## conversion of the ring species cyclo[C(CC)CHCH(O)CHCHCH]* to cyclo[C(CC)CCH(O)CHCHCH]* with release of H* onto Mo(111)
harmonic transition-state theory on RPBE//rev-vdW-DF2 results
log10 of the forward rate constant in s⁻¹ (200 °C): 6.7
log10 of the forward rate constant in s⁻¹ (300 °C): 7.8
log10 of the forward rate constant in s⁻¹ (400 °C): 8.6
log10 of the backward rate constant in s⁻¹ (300 °C, per site at unit coverages): 3.8

## gas-phase dissociative ionization e⁻ + GeCl3(OSiMe3) → GeCl2(OSiMe3) + Cl⁺ + 2 e⁻
PBE0-D3(BJ)//ωB97X-D3(BJ) results
remark: not checked against measurements
thermochemical threshold energy at 0 K: 16.82 eV

## oxidative addition Pt(CH₃)₂(g) + NH₃(g) → PtH(CH₃)₂(NH₂)(g)
ωB97X-D3(BJ) results
activation entropy at 298 K and 1 bar (from separated reactants, singlet path): -147.4 J/(mol K)
zero-point contribution to the activation enthalpy (from separated reactants, singlet path): -0.9 kJ/mol

## HfIr₃ [Pm3̄m, No. 221], averaged over orientations, single crystal with fully diffuse surfaces
r²SCAN with spin–orbit coupling + a Boltzmann size-effect model results
remark: not checked against measurements; its bulk resistivity comes from a calculation that missed its lab check
square-wire resistivity at 295 K (5 nm wide): 31.4 μΩ cm
square-wire resistivity at 295 K (10 nm wide): 22.3 μΩ cm
square-wire resistivity at 295 K (20 nm wide): 17.6 μΩ cm
square-wire resistivity at 295 K (50 nm wide): 14.9 μΩ cm

## 3-layer stack of GaSe in AbbA CaaC AbbA stacking, sites lettered from the bottom, anions in capitals
rev-vdW-DF2 results
remark: not checked against measurements
valence band maximum relative to the vacuum above: -5.523 eV
conduction band minimum relative to the vacuum above: -4.370 eV

## gas-phase reaction between MoO₂F₂ and SiH₄ yielding the addition product MoH(O)(SiH₃O)F₂
transition-state theory with Eckart tunneling on r²SCAN-D4//ωB97X-D3(BJ) results
remark: not checked against measurements; may be far slower at low pressure
log10 of the rate constant in cm³ molecule⁻¹ s⁻¹ (100 °C, high-pressure limit): -22.8
log10 of the rate constant in cm³ molecule⁻¹ s⁻¹ (200 °C, high-pressure limit): -20.8
log10 of the rate constant in cm³ molecule⁻¹ s⁻¹ (300 °C, high-pressure limit): -19.4
log10 of the rate constant in cm³ molecule⁻¹ s⁻¹ (400 °C, high-pressure limit): -18.5

## amorphous InGaZnO₄ (a-InGaZnO₄), O atom (neighbours Zn at 1.90 Å (which has 3 O), In at 2.05 Å (5 O), In at 2.23 Å (6 O); 2.97 Å from the defect) at an O vacancy (charge +1; the missing O was bonded to 1 Ga and 3 Zn; nearest metals Zn at 1.8 Å, Zn at 1.9 Å, Zn at 2.6 Å, Ga at 3.0 Å and In at 3.4 Å)
r2SCAN results
remark: a learned potential made the glass; this form is never the stable one in HSE06
net s spin on the atom (in its PAW sphere): 0.006 electrons
net p spin on the atom (in its PAW sphere): 0.083 electrons

## splitting of chemisorbed CHCHC into adsorbed CCHC and a hydrogen adatom on Al-terminated Al₃Ti(110)
rev-vdW-DF2 results
C-H distance in the transition state (breaking bond): 1.58 Å
magnitude of the transition state's imaginary frequency (rigid slab): 943 cm-1
net Bader charge on the adsorbate in the transition state: -3.60 e
zero-point correction to the forward barrier: -0.16 eV

## gas-phase ion-pair formation e⁻ + GaMe(tBu) → Ga(tBu)⁺ + CH3⁻ + e⁻
PBE0-D3(BJ)//ωB97X-D3(BJ) results
remark: not checked against measurements
thermochemical threshold energy at 0 K: 8.24 eV

## CoCp(CO)2 adsorbed on Co(0001)
optB88-vdW//rev-vdW-DF2 results
remark: the same calculation in rev-vdW-DF2 missed its lab check
adsorption energy (negative if bound): -2.45 eV
formation energy (against Co(s), CH4(g), H2O(g) and H2(g)): 7.11 eV

## (001)-oriented TiO₂/SiO₂ superlattice in the rutile structure, 3 and 3 cation planes in turn, stress-free, space group Amm2, the ideal rutile cell's axes a ≤ b
PBEsol on r²SCAN+rVV10 geometries results
remark: this method missed its lab check
optical permittivity along a: 5.41
optical permittivity along b: 5.41
optical permittivity along c: 5.90

## SiBr2Cl adsorbed on Si-terminated ZrSi2(021) (axes c < a < b)
rev-vdW-DF2 results
remark: this method missed its lab check
formation energy (against HCl(g), SiH4(g), HBr(g) and H2(g)): -3.56 eV

## gas-phase reaction TiH(NEt2)3 → Ti(NEt2)2 + HNEt2
ωB97M-V//PBE0-D3(BJ) results
remark: not checked against measurements; unsure, as CCSD(T) disagrees
reaction enthalpy at 298 K: 233.2 kJ/mol
Gibbs energy of reaction at 298 K and 1 bar: 173 kJ/mol
Gibbs energy of reaction at 500 K and 1 bar: 128 kJ/mol
Gibbs energy of reaction at 700 K and 1 bar: 85 kJ/mol

## gas-phase protolysis Ir(acac)(CO)2 + HI → IrI(CO)2 + Hacac, Hacac: acetylacetone (enol), acac: acetylacetonate
transition-state theory with Eckart tunneling on ωB97M-V//ωB97X-D3(BJ) results
remark: this method missed its lab check on rates
log10 of the rate constant in cm³ molecule⁻¹ s⁻¹ (100 °C, high-pressure limit): -21.3
log10 of the rate constant in cm³ molecule⁻¹ s⁻¹ (200 °C, high-pressure limit): -19.7
log10 of the rate constant in cm³ molecule⁻¹ s⁻¹ (300 °C, high-pressure limit): -18.6
log10 of the rate constant in cm³ molecule⁻¹ s⁻¹ (400 °C, high-pressure limit): -17.8

## Ru(0001) under 1.5% of biaxial compression
r²SCAN+rVV10 results
d-band centre of top-layer Ru relative to the Fermi level: -1.63 eV

## CF₄/α-Al₂O₃(0001) adsorption system, bare surface, coverage 0.73 per nm², intact
rev-vdW-DF2//r²SCAN+rVV10 results
remark: not checked against measurements
adsorption energy (negative if bound): -0.31 eV

## diamond-cubic germanium, Cu(Ge) center, at the measured lattice, charge -3, atom: Cu with 4 Ge at 2.28 Å, part of the defect
PBEsol ΔSCF on r²SCAN geometries results
remark: such values missed their lab check, which had only other elements; one k-point can split like atoms by about 0.3 eV; less sure, as charge may have moved towards the hole
core-level Cu 2p binding-energy shift (relative to interstitial Cu at charge +1): -1.31 eV

## conversion of surface-bound cyclo[CH(O)CH₂CH₂CHCHCH₂CH₂CH] to cyclo[C(O)CH₂CH₂CHCHCH₂CH₂CH] by O adatoms, with OH* as co-product, on Cu(111)
RPBE//rev-vdW-DF2 results
remark: not checked against measurements
reaction energy (each species adsorbed separately): -0.54 eV

## a-In–Ga–Zn–O with cation ratio In:Ga:Zn = 1:1:4, O atom (bonded to 1 Ga and 3 Zn; 3.86 Å from the defect) at interstitial H (charge -1; as H on metal; nearest metals Ga at 1.6 Å, Zn at 2.6 Å, Zn at 2.9 Å, Zn at 3.0 Å and Zn at 3.0 Å)
r2SCAN results
remark: not checked against measurements; a learned potential made the glass; usually not the lowest form at this charge; without the cell's charged background, about 0.2 eV higher per unit of positive charge; with the core hole its sign may differ
initial-state O 1s binding-energy shift (relative to its element's mean in the defect-free film): 0.31 eV
initial-state O 1s binding-energy shift (relative to the same atom without the defect): 0.04 eV

## bilayer van der Waals heterostructure of HfS₂ on ZrS₂ with parallel AbC AbC stacking, sites lettered from the bottom, anions in capitals, strained to a common lattice
HSE06-D3(BJ) on r²SCAN+rVV10 geometries results
remark: not checked against measurements
electrostatic potential step (vacuum above minus below): 19.0 mV

## SiI₃ transfer from adsorbed cyclo[CH(SiI₃)CHCHCHCH] to the Si-terminated C49-TiSi₂(021) surface (axes a < c < b) to leave adsorbed Cp
harmonic transition-state theory on optB88-vdW//rev-vdW-DF2 results
remark: the same calculation in rev-vdW-DF2 missed its lab check on barriers; the surface itself rearranges; an adsorbate has partly split
log10 of the backward rate constant in s⁻¹ (300 °C, per site at unit coverages): -0.5

## amorphous WO₃, OH coverage 4.1 nm⁻² (native WOx model), tris(acetylacetonato)ruthenium adsorbed, 1.46 nm² cell, gas at 10 Pa
transition-state theory on HSE06-D3(BJ)//r²SCAN+rVV10 results
remark: not checked against measurements; one patch of a glass that a learned potential made
log10 of the equilibrium fractional coverage by the intact molecule, ignoring reactions (250 °C): -2.6

## tantalum (Ta) [Im3̄m, No. 229], vacancy-assisted diffusion of substitutional Si on Ta sites, path: the lowest for long-range travel
RPBE results
remark: a rival form or path lies close; the same calculation in PBEsol missed its lab check
migration volume (positive if pressure raises the barrier): 0.7 Å³
slope of the migration barrier with tensile biaxial strain in the (110) plane (minimum over orientations): -48 meV/%
slope of the migration barrier with tensile biaxial strain in the (110) plane (maximum over orientations): 39 meV/%
slope of the migration barrier with tensile strain under uniaxial stress along [100] (minimum over orientations): -7 meV/%
slope of the migration barrier with tensile strain under uniaxial stress along [100] (maximum over orientations): 8 meV/%

## bare CoSi2(111), ending in a Si-Co-Si trilayer, surface Co atom (bonded to 6 Si, and to C and Al of the adsorbate; 0.1 Å below the adsorbate-free surface's top heavy atom) beside intact adsorbed AlMe3, coverage 0.91 per nm²
PBEsol ΔSCF on r²SCAN+rVV10 geometries results
remark: its lab check passed, but had no case like this; at best metastable, as a reacted form is lower
core-level Co 2p3/2 binding-energy shift (relative to the substrate's own line): -0.15 eV